Simulation summary

MS2 run on defect chalcopyrite CdGa2Te4 (space group I-4) finished: ΔEf = -0.36 eV atom⁻¹